DFT results

compound; symmetry; method; result
ScKCs2F6; Fm-3m, #225; r²SCAN; "minimum Sc–F interatomic distance 2.02 Å; minimum K–F interatomic distance 2.57 Å; minimum Cs–F interatomic distance 3.26 Å"
Rb3Tl2PaSe6; C2/m; r2SCAN+rVV10; "minimum Pa–Se interatomic distance 2.79 Å; minimum Tl–Se interatomic distance 3.02 Å; minimum Rb–Se interatomic distance 3.36 Å"
Co2K3H9; P63/mmc, #194; r²SCAN; "minimum Co–H interatomic distance 1.50 Å; minimum K–H interatomic distance 2.77 Å"
BiGa3B4O12; R32, #155; r²SCAN; "minimum B–O interatomic distance 1.37 Å; minimum Ga–O interatomic distance 1.93 Å; minimum Bi–O interatomic distance 2.39 Å"
CuAgLi2F6; P21/c, #14; r2SCAN+U; "minimum Cu–F interatomic distance 1.91 Å; minimum Li–F interatomic distance 1.91 Å; minimum Ag–F interatomic distance 2.09 Å"
ordered Ni3Ge0.25Si0.75; P4/mmm, #123; r²SCAN; "nearest-neighbour spacing d(Ni–Ni) 2.44 Å; minimum Ni–Si interatomic distance 2.44 Å; minimum Ni–Ge interatomic distance 2.46 Å"
SrNa2Br2Cl2; C2/m, #12; r2SCAN+rVV10; "minimum Na–Cl interatomic distance 2.74 Å; minimum Na–Br interatomic distance 2.82 Å; minimum Sr–Cl interatomic distance 2.93 Å"
FeCuI4; I-4, #82; r2SCAN+U+rVV10; "minimum Fe–I interatomic distance 2.58 Å; minimum Cu–I interatomic distance 2.59 Å"
Y2NbRu2; Immm; r²SCAN; "minimum Nb–Ru interatomic distance 2.52 Å; minimum Y–Ru interatomic distance 3.03 Å"
V2KSbO8; Pnma, #62; r²SCAN; "minimum V–O interatomic distance 1.59 Å; minimum Sb–O interatomic distance 1.96 Å; minimum K–O interatomic distance 2.67 Å"
Bi2FeSbO8; Cmmm; r2SCAN+U; "minimum Fe–O interatomic distance 1.95 Å; minimum Sb–O interatomic distance 1.99 Å; minimum Bi–O interatomic distance 2.19 Å"
Fe2BiBa3O8; P-3m1, #164; r2SCAN+U; "minimum Fe–O interatomic distance 1.78 Å; minimum Bi–O interatomic distance 2.23 Å; minimum Ba–O interatomic distance 2.40 Å"
C20H26CdN4O12S2; P-1, #2; r2SCAN+rVV10; minimum Cd–O interatomic distance 2.30 Å
C9H17B9FeO2; P-1, #2; r2SCAN+rVV10; "minimum H–C interatomic distance 1.08 Å; minimum C–O interatomic distance 1.14 Å; minimum H–B interatomic distance 1.19 Å; minimum Fe–H interatomic distance 1.61 Å"
Ru2LaCaGe2; P4mm, #99; r²SCAN; "minimum Ru–Ge interatomic distance 2.50 Å; minimum Ca–Ru interatomic distance 3.02 Å; minimum La–Ru interatomic distance 3.05 Å"
Ga4MgBa; P6/mmm, #191; r²SCAN; "nearest-neighbour spacing d(Ga–Ga) 2.63 Å; minimum Mg–Ga interatomic distance 2.99 Å; minimum Ba–Ga interatomic distance 3.56 Å"
U3PtTl2O12; R-3m, #166; r²SCAN; "minimum Pt–O interatomic distance 1.98 Å; minimum U–O interatomic distance 2.00 Å; minimum Tl–O interatomic distance 3.03 Å"
Sc6Ru5; Immm; r²SCAN; minimum Sc–Ru interatomic distance 2.71 Å
Y2Pd4GaSn3; P-4m2; r²SCAN; "minimum Pd–Sn interatomic distance 2.56 Å; minimum Pd–Ga interatomic distance 2.60 Å; minimum Y–Pd interatomic distance 3.33 Å"
KLiY2Te4; Cmcm; r2SCAN+rVV10; "minimum Li–Te interatomic distance 2.67 Å; minimum Y–Te interatomic distance 3.07 Å; minimum K–Te interatomic distance 3.42 Å"
PbTlSeI; R3m, #160; r2SCAN+rVV10; "minimum Pb–Se interatomic distance 2.97 Å; minimum Tl–Se interatomic distance 3.22 Å; minimum Pb–I interatomic distance 3.40 Å"
Sc2Hf; Cm; r²SCAN; "minimum Sc–Hf interatomic distance 2.87 Å; nearest-neighbour spacing d(Sc–Sc) 3.05 Å; nearest-neighbour spacing d(Hf–Hf) 3.15 Å"
Sn3Ag2Y2; Cmcm, #63; r²SCAN; "minimum Ag–Sn interatomic distance 2.75 Å; minimum Y–Ag interatomic distance 3.19 Å; minimum Y–Sn interatomic distance 3.23 Å"
Ba6Sb3O2; I4/mmm, #139; r2SCAN+rVV10; "minimum Ba–O interatomic distance 2.52 Å; minimum Ba–Sb interatomic distance 3.55 Å"
Rb2B2P2S9; Pmn21, #31; r2SCAN+rVV10; "minimum B–S interatomic distance 1.95 Å; minimum P–S interatomic distance 1.96 Å; minimum Rb–S interatomic distance 3.31 Å"
Zn6MnSc2; P-3m1, #164; r²SCAN; "minimum Mn–Zn interatomic distance 2.53 Å; minimum Sc–Zn interatomic distance 2.96 Å"
Ca2La2Zn3; R-3m; r²SCAN; "minimum La–Zn interatomic distance 3.14 Å; minimum Ca–Zn interatomic distance 3.19 Å"
SnThNa2Se4; P2/m, #10; r2SCAN+rVV10; "minimum Th–Se interatomic distance 2.88 Å; minimum Na–Se interatomic distance 2.99 Å; minimum Sn–Se interatomic distance 2.99 Å"
C8H16MnN6O8; P21/c, #14; r2SCAN+rVV10; "minimum O–H interatomic distance 0.98 Å; minimum N–H interatomic distance 1.01 Å; minimum C–N interatomic distance 1.16 Å; minimum C–O interatomic distance 1.27 Å; nearest-neighbour spacing d(C–C) 1.39 Å; minimum Mn–N interatomic distance 2.16 Å"
InGaS2; I4/mcm; r²SCAN; "minimum Ga–S interatomic distance 2.30 Å; nearest-neighbour spacing d(In–In) 3.04 Å"
In3Ni3Mg2; P63/mcm, #193; r²SCAN; "minimum Ni–In interatomic distance 2.60 Å; minimum Mg–Ni interatomic distance 2.68 Å"
Ir3Zr2Sc2; R-3m, #166; r²SCAN; "minimum Zr–Ir interatomic distance 2.74 Å; minimum Sc–Ir interatomic distance 2.77 Å"